formula & space group & system & functional & remark & E$_{b}$ (C$_\text{O}$ (q = +4) + S$_\text{O}$ (q = 0) -> (C$_\text{O}$-S$_\text{O}$) (q = +4), isolated defects minus complex) [eV] \\
\hline
monoclinic HfO$_{2}$ & P2$_{1}$/c, no. 14 & C on the O site complexed with S on the O site & r²SCAN & C_O–S_O(+4) may not be converged; a level of C_O–S_O may be missing & 1.28 \\